{"compound": "amorphous SiO₂ with 1.4 × 10¹⁴ free OH groups/cm²", "system": "etch step (*O)3Si(OH) + HF(g) + H2O(g) → (*O)2SiF(OH) + *OH + H2O(g) (HF breaking the Si-O back bond, with H2O as the proton's relay), scission of the 1.66 Å bond at the Si with starting Si-O bonds of 1.62, 1.63, 1.65 and 1.66 Å, in-plane cell area 1.45 nm²", "method": "HSE06-D3(BJ)//r²SCAN+rVV10 with a ωB97M-V cluster correction", "remark": "r2SCAN+rVV10 missed its lab check on barriers; a lower adsorbed state, with the proton already passed, may exist; one patch of a glass that a learned potential made; one site of one small amorphous model; the surface is metastable, as it has a lower form", "reaction barrier measured from the adsorbed initial state [eV]": 0.58}
{"compound": "Si(100)-(2×1), with one Cl on each dimer atom", "system": "reaction Cl* + MoO2Cl2 → MoO2Cl3* (bound by one of its O in the place of that Cl), 1.18 nm² cell", "method": "r²SCAN+rVV10", "remark": "this method missed its lab check on barriers", "energy barrier with respect to the adsorbed state [eV]": 0.47, "transition-state energy referenced to the reactants at infinite separation [eV]": 0.17}
{"compound": "amorphous Al2O3 with 7.2 OH per nm², carrying the product of Mo(cht)(CO)3 → Mo(cht)(CO)2* + CO", "system": "reaction Mo(cht)(CO)2* + H2 → Mo(cht)(CO)(H2)* + CO, 1.11 nm² cell", "method": "HSE06-D3(BJ)//r²SCAN+rVV10", "remark": "not checked against measurements; one patch of a glass that a learned potential made; the ligand could probably leave far faster unaided; the slab has a lower form", "energy barrier with respect to the adsorbed state [eV]": 1.83, "transition-state energy referenced to the reactants at infinite separation [eV]": 1.68}
{"compound": "a-HfO₂ slab with 6.7 surface OH per nm²", "system": "reaction O-H* + SiMe3(NHSiMe3) → O-SiMe3* + SiMe3(NH2) (SiMe3(NHSiMe3) = hexamethyldisilazane), 1.19 nm² surface unit cell", "method": "rev-vdW-DF2//r²SCAN+rVV10", "remark": "r2SCAN+rVV10 missed its lab check on barriers; a lower path may exist; one patch of a glass that a learned potential made", "energy barrier with respect to the adsorbed state [eV]": 0.93, "transition-state energy referenced to the reactants at infinite separation [eV]": 0.00}
{"compound": "otherwise hydrogen-terminated Si(001) 2x1 surface", "system": "reaction GeH4(g) → GeH3* + H* (dissociative adsorption) at the two atoms of one dimer (bare Ge and bare Ge), surface cell area 2.36 nm²", "method": "r²SCAN+rVV10", "remark": "this method missed its lab check on barriers", "activation energy with respect to the adsorbed reactant [eV]": 0.55, "apparent barrier referenced to separated reactants [eV]": 0.22, "backward reaction barrier [eV]": 2.17, "overall energy barrier (largest rise from any state to a later one) [eV]": 0.55}